{"compound": "ScGe2TaO6", "space_group": "Fm-3m", "method": "DFT (PBEsol)", "electron effective mass [mₑ]": 0.28}
{"compound": "GaInO3", "space_group": "R3c, rhombohedral", "method": "DFT (PBE)", "electron effective mass [mₑ]": 0.16}
{"compound": "zirconium orthogermanate", "space_group": "P2_1/c, monoclinic", "method": "DFT (PBEsol)", "electron effective mass [mₑ]": 0.53}
{"compound": "trisodium antimonate", "space_group": "P-43n, cubic", "system": "+2% (111) biaxial strain, out-of-plane dimension fixed", "method": "r2SCAN meta-GGA", "electron effective mass [mₑ]": 0.43}
{"compound": "tetragonal barium metatitanate", "space_group": "P4mm, tetragonal", "measured": "electron mass 6.5 m_e (n-type)", "method": "DFT (PBEsol)", "electron effective mass [mₑ]": 0.60}
{"compound": "Li4SiCS6", "space_group": "C2", "method": "optB88-vdW", "remark": "doubtful", "electron effective mass [mₑ]": 1.18}
{"compound": "AlScYN3", "space_group": "P3m1, trigonal", "method": "mBJ", "electron effective mass [mₑ]": 0.39}
{"compound": "yttrium orthoniobate", "space_group": "P-4m2, tetragonal", "system": "at 8 gigapascals", "method": "DFT (PBEsol)", "remark": "doubtful", "electron effective mass [mₑ]": 0.60}